Relaxed structures from a DFT study of interstitial H near the interface of amorphous Al2O3 on monolayer MoS2

They can include metastable forms and reference structures, such as a clean host or a free molecule. Learned potentials proposed many of the starting structures, and made any amorphous part.

A periodic cell (Al120H17Mo32O188S64, charge -1), relaxed in HSE06+D3(BJ):
421
Lattice="12.6898 10.9897 0 -12.6898 10.9897 0 0 0 19.6064" pbc="T T T"
S 0.437 18.21 1.546
S 0.412 1.746 1.642
S -4.323 4.469 1.573
S -1.141 4.471 1.581
S 2.013 4.47 1.606
S -5.91 7.214 1.573
S -2.741 7.223 1.569
S 0.444 7.213 1.562
S 3.609 7.207 1.568
S 6.78 7.217 1.581
S -10.653 9.963 1.575
S -7.491 9.965 1.565
S -4.325 9.964 1.566
S -1.175 9.962 1.577
S 2.037 9.958 1.575
S 5.198 9.969 1.58
S 8.362 9.966 1.577
S 11.506 9.969 1.585
S -9.08 12.723 1.571
S -5.914 12.721 1.565
S -2.741 12.717 1.567
S 0.417 12.728 1.625
S 3.617 12.714 1.57
S 6.778 12.713 1.575
S 9.949 12.716 1.586
S -7.504 15.463 1.572
S -4.33 15.47 1.564
S -1.147 15.464 1.559
S 2.015 15.456 1.584
S 5.194 15.455 1.57
S -2.754 18.22 1.566
S 3.618 18.199 1.56
Mo -2.736 3.567 3.119
Mo 3.607 3.556 3.124
Mo -4.324 6.3 3.107
Mo -1.148 6.31 3.102
Mo 2.026 6.307 3.12
Mo 5.191 6.301 3.114
Mo -9.069 9.037 3.101
Mo 0.423 9.047 3.096
Mo 3.619 9.036 3.106
Mo -5.907 9.051 3.107
Mo -2.744 9.054 3.116
Mo 6.781 9.051 3.116
Mo 9.943 9.053 3.123
Mo -10.662 11.803 3.109
Mo -7.497 11.799 3.104
Mo -4.331 11.798 3.1
Mo -1.162 11.791 3.114
Mo 2.027 11.802 3.105
Mo 5.194 11.799 3.119
Mo 8.358 11.796 3.116
Mo 11.527 11.791 3.131
Mo -5.911 14.549 3.109
Mo 3.607 14.544 3.113
Mo 6.779 14.545 3.115
Mo -2.738 14.558 3.1
Mo 0.428 14.565 3.132
Mo -4.325 17.291 3.114
Mo -1.152 17.301 3.086
Mo 2.023 17.297 3.096
Mo 5.193 17.284 3.109
Mo 0.421 20.036 3.09
Mo 0.431 3.575 3.156
S -5.911 7.218 4.645
S -2.735 7.222 4.641
S 0.433 7.227 4.645
S -10.675 9.944 4.598
S -7.494 9.966 4.643
S -1.151 9.963 4.648
S 2.014 9.951 4.606
S -9.075 12.704 4.643
S -5.912 12.715 4.644
S -2.743 12.725 4.627
S 0.432 12.715 4.65
S 3.608 12.71 4.641
S 9.942 12.721 4.649
S -4.321 15.458 4.649
S -1.163 15.497 4.629
S -2.729 18.205 4.642
S 0.433 18.21 4.628
S 3.607 18.201 4.644
S 0.437 1.719 4.666
S -4.325 4.474 4.655
S -1.162 4.507 4.652
S 2.032 4.487 4.675
S 3.612 7.217 4.658
S 6.78 7.218 4.654
S -4.328 9.972 4.65
S 5.192 9.965 4.655
S 8.36 9.968 4.663
S 6.777 12.717 4.657
S -7.493 15.459 4.655
S 2.024 15.479 4.651
S 5.191 15.456 4.651
S -1.149 20.944 4.654
H -10.711 10.635 6.587
H 1.971 10.613 6.648
H -4.331 7.042 6.759
H -4.404 18.08 6.789
H 9.107 12.614 7.005
H -3.8 12.676 6.95
H -9.472 13.318 7.345
H 3.245 13.313 7.33
O -1.263 14.461 7.283
O 2.25 2.624 7.386
O -1.306 3.478 7.361
O 2.288 13.613 7.37
O -10.416 10.888 7.47
O 2.281 10.899 7.516
O -2.118 20.079 7.649
O -1.028 6.574 7.694
O -4.155 6.947 7.702
O -2.098 9.159 7.687
O -1.027 17.496 7.699
O -4.194 17.904 7.713
O -0.33 0.618 7.834
O -0.342 11.638 7.813
O -3.324 12.566 7.772
O -7.969 13.043 7.793
O 4.804 13.096 7.821
O 0.748 19.857 7.849
O 0.774 8.896 7.911
O 9.486 12.517 7.881
Al -1.548 12.964 8.032
O -6.105 15.592 7.976
O 6.664 15.62 7.954
O 1.095 16.315 8.032
Al -0.688 4.879 8.114
O 1.067 5.329 8.09
Al -0.649 15.801 8.149
O 3.878 15.843 8.052
Al 1.342 1.3 8.242
Al -1.455 1.984 8.181
O 3.822 4.792 8.165
Al -2.431 7.564 8.191
Al -2.439 18.485 8.176
Al -0.688 20.835 8.211
Al 0.786 7.136 8.33
Al -0.655 9.884 8.252
Al 1.332 12.32 8.26
Al 0.759 18.102 8.278
O 2.736 18.571 8.279
O 2.714 7.568 8.381
O -8.107 9.925 8.418
Al -7.46 14.612 8.418
Al 5.271 14.692 8.367
Al 2.251 15.07 8.429
Al 2.174 4.03 8.526
Al -10.191 9.363 8.463
O 6.95 11.459 8.508
Al -5.552 6.132 8.582
O -7.06 7.185 8.573
Al 2.528 9.381 8.563
O 4.46 9.875 8.631
Al 5.239 11.574 8.596
Al -5.596 17.085 8.597
O 5.584 7.162 8.688
Al -7.516 11.624 8.71
Al 3.978 17.454 8.749
Al 3.932 6.41 8.837
O -5.851 12.098 9.146
O 0.518 2.754 9.222
Al 8.378 12.052 9.224
O 0.571 13.766 9.222
Al -7.147 8.773 9.368
Al -4.109 12.417 9.4
Al 5.489 8.726 9.547
O -10.329 12.073 9.681
O 2.346 12.097 9.703
O -1.132 4.816 9.839
O -1.937 12.911 9.77
O -1.767 1.856 9.945
O -2.582 7.218 9.887
O -1.062 15.698 9.874
O -2.544 18.121 9.869
O 0.23 7.312 10.022
O -0.623 9.955 10.04
O 0.26 18.256 9.989
O -0.661 20.858 9.991
O -3.354 11.002 10.146
O 2.737 14.813 10.106
O 2.62 3.724 10.207
O -10.517 9.626 10.227
O 9.32 10.954 10.217
O -7.427 14.388 10.205
O 5.326 14.618 10.198
O -5.093 6.202 10.284
O -5.79 9.373 10.254
O 2.183 9.672 10.328
O -5.066 17.129 10.273
O 4.942 11.824 10.369
O 6.849 9.257 10.491
O -7.824 11.532 10.52
O 7.792 13.239 10.505
O 3.728 17.228 10.513
Al -0.926 3.256 10.645
O 3.65 6.134 10.583
Al 1.744 13.481 10.631
O -4.644 13.573 10.642
Al 1.601 2.343 10.678
Al -1.173 6.387 10.741
Al -0.82 14.047 10.658
Al -1.116 17.286 10.719
Al 11.251 11.235 10.818
Al -1.58 11.276 10.765
O -8.027 8.623 10.882
Al 0.591 8.838 10.935
Al 3.272 11.198 10.924
Al -6.459 12.93 10.866
Al 6 13.14 10.949
Al 0.588 19.8 10.887
Al -9.557 11.113 10.955
Al 3.983 4.43 11.142
O 4.665 8.458 11.101
Al -4.454 10.099 11.123
Al 4.005 15.562 11.132
Al 8.253 10.041 11.231
Al -3.755 7.14 11.302
Al -3.71 18.055 11.275
O 0.202 0.851 11.403
O -0.131 12.187 11.355
Al 3.442 18.614 11.634
Al -5.842 5.55 11.735
Al -7.048 9.995 11.733
Al -5.847 16.577 11.742
O 0.441 3.198 11.837
Al 3.397 7.457 11.774
O 9.239 8.739 11.824
O -3.518 8.817 11.849
O 0.62 14.302 11.807
O -2.237 3.475 11.927
Al 8.755 13.927 11.882
O -5.625 11.203 11.995
O -2.064 14.395 12.014
O -2.423 17.109 12.047
O -2.471 6.192 12.068
Al 5.723 9.663 12.06
O 2.643 12.68 12.105
Al -3.814 14.124 12.065
O 1.785 18.928 12.12
O -0.154 5.662 12.215
O 1.733 7.886 12.191
O -10.079 12.655 12.172
O -0.078 16.696 12.246
O 5.32 4.975 12.277
O -0.66 8.417 12.294
O 7.079 10.885 12.313
O 5.312 16.007 12.35
O -0.586 19.399 12.299
O -8.776 10.353 12.44
O 4.071 10.47 12.408
O 10.659 10.777 12.49
O -2.12 10.851 12.463
O 7.654 15.151 12.48
O -6.835 13.3 12.622
O -4.981 15.299 12.648
O 2.919 15.389 12.628
O 2.828 4.386 12.677
O -4.951 6.73 12.696
O 7.77 6.772 12.659
O 5.806 13.228 12.69
Al 0.743 12.598 12.849
Al 0.746 1.51 12.926
Al -1.842 4.857 13.03
Al -1.683 15.843 13.031
Al -2.096 20.032 12.972
Al 0.932 4.402 13.081
Al 0.372 7.134 13.111
Al -2.125 9.159 13.067
O 8.794 12.703 13.123
Al 1.062 15.447 13.092
Al 0.505 18.161 13.119
O -6.456 9.062 13.169
O -3.889 12.822 13.213
O 4.027 18.176 13.307
O 3.926 7.053 13.477
O 6.091 8.771 13.559
Al -5.621 12.29 13.614
Al -9.514 13.727 13.636
Al 3.235 13.678 13.623
O 1.402 11.04 13.668
Al 10.31 11.995 13.679
Al -2.372 12.081 13.666
Al 7.068 12.158 13.685
Al 6.115 14.789 13.7
Al -6.62 14.857 13.684
Al 3.153 10.794 13.84
O -11.245 11.033 13.828
Al -9.51 10.879 13.888
O -0.678 12.542 14.046
Al 3.463 16.599 13.983
Al -4.516 16.69 14.011
O -0.706 1.529 14.071
O 1.438 2.855 14.133
Al 3.248 5.552 14.127
Al -4.572 5.788 14.11
Al -7.762 8.451 14.145
O 1.507 13.846 14.111
O 1.623 16.869 14.132
O 1.433 5.842 14.169
O -3.018 15.683 14.21
O -0.599 4.302 14.255
O -3.132 4.754 14.26
O -0.453 15.334 14.271
O -3.316 8.72 14.442
O 4.302 3.949 14.517
O 9.739 8.541 14.459
O 4.359 14.855 14.491
O -0.759 7.128 14.602
Al 4.762 8.185 14.567
Al -5.207 9.212 14.732
O -1.038 9.744 14.737
O -8.95 12.343 14.687
O 3.732 12.251 14.655
O -0.47 18.181 14.663
O -5.777 10.961 14.794
O 6.924 13.588 14.817
O -5.854 13.651 14.813
O 6.605 16.214 14.768
O -6.086 16.294 14.766
O 3.531 9.452 14.944
O -8.986 9.554 14.946
O 6.791 10.908 14.95
Al 7.194 9.146 14.989
Al 0.21 10.969 14.983
O -0.893 20.786 15.015
Al -12.361 10.962 15.152
O 9.743 11.389 15.176
O -2.907 11.456 15.177
Al -0.14 2.815 15.358
Al -0.073 13.831 15.357
O -6.64 8.268 15.467
Al -0.031 5.616 15.617
Al 0.126 16.655 15.626
O -4.103 17.523 15.57
O -4.214 6.592 15.688
Al -2.547 7.12 15.714
Al -2.46 18.149 15.653
O 3.713 16.883 15.774
O 3.53 5.888 15.915
O 5.853 8.285 15.947
Al -0.22 8.384 15.904
Al 10.096 9.748 15.949
Al -2.724 15.347 15.944
Al -2.819 4.319 15.984
Al -2.716 9.826 15.976
Al -0.088 19.386 16.022
O 1.002 9.684 16.095
O -1.918 2.798 16.181
O 0.488 12.285 16.19
O -1.846 13.819 16.191
O 0.522 1.32 16.27
Al 4.434 4.403 16.285
Al 4.399 15.319 16.26
O -1.62 16.664 16.293
O 1.218 20.648 16.285
O 0.622 4.098 16.427
O -1.74 5.641 16.369
O 8.287 9.585 16.353
O -4.476 9.686 16.42
Al 4.082 12.399 16.407
Al -8.599 12.497 16.438
O 0.713 15.12 16.444
O 0.774 6.975 16.547
Al 2.71 9.533 16.524
Al -9.736 9.568 16.534
Al -5.421 16.526 16.536
Al -5.588 5.515 16.572
Al -5.632 11.076 16.628
Al -2.827 12.42 16.641
Al 9.858 12.354 16.637
Al -5.648 13.803 16.565
Al 7.017 13.759 16.586
O 1.033 17.998 16.627
O -1.838 8.388 16.698
Al 7.117 11.064 16.749
O -4.282 15.097 16.699
O -4.365 4.145 16.777
O 3.356 13.982 16.799
O -1.73 19.31 16.782
O 3.371 3.083 16.862
O 5.733 12.348 16.93
O -6.943 12.382 16.902
O 5.908 15.108 17.023
O -6.731 15.189 17.025
O -4.518 12.471 17.109
O 8.192 12.469 17.145
Al 2.707 17.617 17.074
Al 2.413 6.659 17.197
Al -7.071 8.106 17.159
O -9.643 11.238 17.227
O 2.949 11.208 17.16
O -8.994 8.155 17.309
O -2.119 11.007 17.43
O 10.569 10.973 17.447
O 3.065 8.212 17.489
Al 1.903 3.833 17.592
O -6.319 6.682 17.646
Al 1.318 11.8 17.632
Al 1.987 14.811 17.589
O -6.751 9.827 17.662
Al -11.32 11.77 17.692
O 7.003 6.668 17.789
Al 6.098 8.1 17.756
O 6.442 9.937 18.014
H -1.353 10.869 18.01
H 11.326 10.865 18.04
O 2.724 16.256 18.13
O 2.387 5.31 18.268
H -7.229 10.229 18.391
O 1.507 2.366 18.548
O 1.486 13.37 18.523
H 5.814 10.278 18.654
O 0.343 10.851 18.686
O -12.324 10.858 18.75
H 0.586 9.964 18.941
H 0.512 20.925 18.944
H 5.107 8.067 19.017
H 1.02 2.374 19.386
H 1.003 13.366 19.365
